Q: What does r2SCAN give for Nb3Zn in Pm-3m?
A: The Nb 4d partial density of states at the Fermi level per eV per Nb atom is 1.61 and the Zn 3d partial density of states at the Fermi level per eV per Zn atom is 0.022.

Q: What does r2SCAN give for calcium magnesium ruthenium germanide (CaMgRu<sub>2</sub>Ge<sub>2</sub>) in P4mm, No. 99?
A: The Ca 3d partial density of states at the Fermi level per eV per Ca atom is 0.15, the Ru 4d partial density of states at the Fermi level per eV per Ru atom is 0.72, the Ge 4s partial density of states at the Fermi level per eV per Ge atom is 0.022 and the Ge 4p partial density of states at the Fermi level per eV per Ge atom is 0.27.

Q: What does r2SCAN+rVV10 give for manganese iridium antimonide (MnIrSb<sub>6</sub>) in C2/m, No. 12?
A: The Mn 3d partial density of states at the Fermi level per eV per Mn atom is 0.82, the Ir 5d partial density of states at the Fermi level per eV per Ir atom is 0.21, the Sb 5s partial density of states at the Fermi level per eV per Sb atom is 0.042 and the Sb 5p partial density of states at the Fermi level per eV per Sb atom is 0.20.

Task: estimate the r2SCAN result for Nb5VRu4 in C2/m.
Answer: Nb 4d partial density of states at the Fermi level per eV per Nb atom 0.50, V 3d partial density of states at the Fermi level per eV per V atom 1.55 and Ru 4d partial density of states at the Fermi level per eV per Ru atom 0.47

Q: What does r2SCAN+U give for FeNiLaCaO<sub>6</sub> in Pc, No. 7?
A: The Ca 3d partial density of states at the Fermi level per eV per Ca atom is 0.001, the La 5d partial density of states at the Fermi level per eV per La atom is 0.002, the La 4f partial density of states at the Fermi level per eV per La atom is 0.001, the Ni 3d partial density of states at the Fermi level per eV per Ni atom is 0.040, the Fe 3d partial density of states at the Fermi level per eV per Fe atom is 0.047 and the O 2p partial density of states at the Fermi level per eV per O atom is 0.040.

Q: What does r2SCAN give for titanium aluminum nitride (Ti<sub>4</sub>AlN<sub>2</sub>) in Cmcm, No. 63?
A: The Ti 3d partial density of states at the Fermi level per eV per Ti atom is 0.72, the Al 3p partial density of states at the Fermi level per eV per Al atom is 0.13 and the N 2p partial density of states at the Fermi level per eV per N atom is 0.045.

Q: What does r2SCAN give for Sc4IrAl3 in Pmmm?
A: The Sc 3d partial density of states at the Fermi level per eV per Sc atom is 0.33, the Ir 5d partial density of states at the Fermi level per eV per Ir atom is 0.33 and the Al 3p partial density of states at the Fermi level per eV per Al atom is 0.12.

Task: estimate the r2SCAN result for scandium chromium sulfide (Sc<sub>6</sub>CrS<sub>8</sub>) in I4/mmm, No. 139.
Answer: Sc 3d partial density of states at the Fermi level per eV per Sc atom 0.67, Cr 3d partial density of states at the Fermi level per eV per Cr atom 0.12 and S 3p partial density of states at the Fermi level per eV per S atom 0.050

Q: What does r2SCAN give for Y<sub>8</sub>Si<sub>3</sub>PS<sub>4</sub> in R-3m, No. 166?
A: The Y 4d partial density of states at the Fermi level per eV per Y atom is 0.25, the Si 3p partial density of states at the Fermi level per eV per Si atom is 0.17, the P 3p partial density of states at the Fermi level per eV per P atom is 0.044 and the S 3p partial density of states at the Fermi level per eV per S atom is 0.044.

Q: What does r2SCAN give for cubic Laves phase Os<sub>2</sub>Ce?
A: The Ce 5d partial density of states at the Fermi level per eV per Ce atom is 0.41, the Ce 4f partial density of states at the Fermi level per eV per Ce atom is 1.12 and the Os 5d partial density of states at the Fermi level per eV per Os atom is 0.49.

Q: What does r2SCAN give for TaVMo<sub>2</sub> intermetallic in Pmma, No. 51?
A: The Ta 5d partial density of states at the Fermi level per eV per Ta atom is 0.37, the V 3d partial density of states at the Fermi level per eV per V atom is 0.67 and the Mo 4d partial density of states at the Fermi level per eV per Mo atom is 0.57.

Task: estimate the r2SCAN result for TbNi4Au in F-43m.
Answer: Tb 5d partial density of states at the Fermi level per eV per Tb atom 0.43, Ni 3d partial density of states at the Fermi level per eV per Ni atom 0.96 and Au 5d partial density of states at the Fermi level per eV per Au atom 0.081

Task: estimate the r2SCAN result for V<sub>4</sub>W<sub>3</sub>Rh intermetallic in Pmmm, No. 47.
Answer: V 3d partial density of states at the Fermi level per eV per V atom 0.62, W 5d partial density of states at the Fermi level per eV per W atom 0.41 and Rh 4d partial density of states at the Fermi level per eV per Rh atom 0.65

Task: estimate the r2SCAN result for ScNi2B2 in C2/c.
Answer: Sc 3d partial density of states at the Fermi level per eV per Sc atom 0.69, Ni 3d partial density of states at the Fermi level per eV per Ni atom 0.55 and B 2p partial density of states at the Fermi level per eV per B atom 0.33

Task: estimate the r2SCAN+rVV10 result for Ba2InGeTe5 in Cmc21.
Answer: Te 5p partial density of states at the Fermi level per eV per Te atom 0.48

Task: estimate the r2SCAN result for Ca<sub>3</sub>PtAu intermetallic in P2<sub>1</sub>/c, No. 14.
Answer: Ca 3d partial density of states at the Fermi level per eV per Ca atom 0.39, Pt 5d partial density of states at the Fermi level per eV per Pt atom 0.099 and Au 5d partial density of states at the Fermi level per eV per Au atom 0.031

Task: estimate the r2SCAN result for Mn<sub>2</sub>Au<sub>8</sub>Zn intermetallic in C2/m, No. 12.
Answer: Mn 3d partial density of states at the Fermi level per eV per Mn atom 0.29, Au 5d partial density of states at the Fermi level per eV per Au atom 0.057 and Zn 3d partial density of states at the Fermi level per eV per Zn atom 0.004

Task: estimate the r2SCAN result for CaAg<sub>4</sub>Zn<sub>2</sub> intermetallic in I4/mmm, No. 139.
Answer: Ca 3d partial density of states at the Fermi level per eV per Ca atom 0.57, Ag 4d partial density of states at the Fermi level per eV per Ag atom 0.037 and Zn 3d partial density of states at the Fermi level per eV per Zn atom 0.007

Q: What does r2SCAN give for Y<sub>2</sub>Rh<sub>3</sub>Al<sub>5</sub> intermetallic in Cmc2<sub>1</sub>, No. 36?
A: The Y 4d partial density of states at the Fermi level per eV per Y atom is 0.62, the Rh 4d partial density of states at the Fermi level per eV per Rh atom is 0.38 and the Al 3p partial density of states at the Fermi level per eV per Al atom is 0.39.

Task: estimate the r2SCAN result for Ba<sub>5</sub>Sr<sub>2</sub>Zn intermetallic in Pbam, No. 55.
Answer: Ba 5d partial density of states at the Fermi level per eV per Ba atom 0.70, Sr 4d partial density of states at the Fermi level per eV per Sr atom 0.54 and Zn 3d partial density of states at the Fermi level per eV per Zn atom 0.005

Task: estimate the r2SCAN result for TiTaNb2Mo in P21/m.
Answer: Ti 3d partial density of states at the Fermi level per eV per Ti atom 1.45, Ta 5d partial density of states at the Fermi level per eV per Ta atom 0.82, Nb 4d partial density of states at the Fermi level per eV per Nb atom 0.81 and Mo 4d partial density of states at the Fermi level per eV per Mo atom 0.60

Task: estimate the r2SCAN result for Mg<sub>2</sub>Ru<sub>2</sub>Ga intermetallic in P4/mbm, No. 127.
Answer: Ru 4d partial density of states at the Fermi level per eV per Ru atom 1.08, Ga 4s partial density of states at the Fermi level per eV per Ga atom 0.015 and Ga 4p partial density of states at the Fermi level per eV per Ga atom 0.19

Task: estimate the r2SCAN result for Co<sub>2</sub>NiGa<sub>4</sub> intermetallic in I4/mmm, No. 139.
Answer: Co 3d partial density of states at the Fermi level per eV per Co atom 0.72, Ni 3d partial density of states at the Fermi level per eV per Ni atom 0.40, Ga 4s partial density of states at the Fermi level per eV per Ga atom 0.028 and Ga 4p partial density of states at the Fermi level per eV per Ga atom 0.22

Task: estimate the r2SCAN result for HfNi12Al3 in P4/mmm.
Answer: Hf 5d partial density of states at the Fermi level per eV per Hf atom 0.15, Ni 3d partial density of states at the Fermi level per eV per Ni atom 0.63 and Al 3p partial density of states at the Fermi level per eV per Al atom 0.12

Task: estimate the r2SCAN result for HfNiC in P-62m.
Answer: Hf 5d partial density of states at the Fermi level per eV per Hf atom 0.13, Ni 3d partial density of states at the Fermi level per eV per Ni atom 0.15 and C 2p partial density of states at the Fermi level per eV per C atom 0.069

Task: estimate the r2SCAN result for calcium magnesium palladium antimonide (Ca<sub>2</sub>MgPd<sub>4</sub>Sb<sub>3</sub>) in P-4m2, No. 115.
Answer: Ca 3d partial density of states at the Fermi level per eV per Ca atom 0.32, Pd 4d partial density of states at the Fermi level per eV per Pd atom 0.29, Sb 5s partial density of states at the Fermi level per eV per Sb atom 0.041 and Sb 5p partial density of states at the Fermi level per eV per Sb atom 0.53

Task: estimate the r2SCAN result for Ba<sub>2</sub>Sr<sub>3</sub>Zn<sub>2</sub> intermetallic in Cmmm, No. 65.
Answer: Ba 5d partial density of states at the Fermi level per eV per Ba atom 1.09, Sr 4d partial density of states at the Fermi level per eV per Sr atom 1.00 and Zn 3d partial density of states at the Fermi level per eV per Zn atom 0.007

Q: What does r2SCAN give for Ba3Ir4In4 in I-43m?
A: The Ba 5d partial density of states at the Fermi level per eV per Ba atom is 0.57, the Ir 5d partial density of states at the Fermi level per eV per Ir atom is 1.08, the In 5s partial density of states at the Fermi level per eV per In atom is 0.12 and the In 5p partial density of states at the Fermi level per eV per In atom is 0.63.

Task: estimate the r2SCAN result for MgNi<sub>4</sub>Zn<sub>5</sub> intermetallic in P4/mmm, No. 123.
Answer: Ni 3d partial density of states at the Fermi level per eV per Ni atom 0.59 and Zn 3d partial density of states at the Fermi level per eV per Zn atom 0.009

Task: estimate the r2SCAN result for SrCu<sub>3</sub>Ag<sub>2</sub> intermetallic in P6/mmm, No. 191.
Answer: Sr 4d partial density of states at the Fermi level per eV per Sr atom 0.59, Cu 3d partial density of states at the Fermi level per eV per Cu atom 0.12 and Ag 4d partial density of states at the Fermi level per eV per Ag atom 0.045

Task: estimate the r2SCAN result for Mo2Ni3Ge in P63/mmc.
Answer: Mo 4d partial density of states at the Fermi level per eV per Mo atom 0.86, Ni 3d partial density of states at the Fermi level per eV per Ni atom 0.63, Ge 4s partial density of states at the Fermi level per eV per Ge atom 0.032 and Ge 4p partial density of states at the Fermi level per eV per Ge atom 0.16

Task: estimate the r2SCAN result for titanium tantalum aluminum carbide (TiTa<sub>2</sub>AlC<sub>2</sub>) in P6<sub>3</sub>/mmc, No. 194.
Answer: Ti 3d partial density of states at the Fermi level per eV per Ti atom 0.25, Ta 5d partial density of states at the Fermi level per eV per Ta atom 0.42, Al 3p partial density of states at the Fermi level per eV per Al atom 0.061 and C 2p partial density of states at the Fermi level per eV per C atom 0.094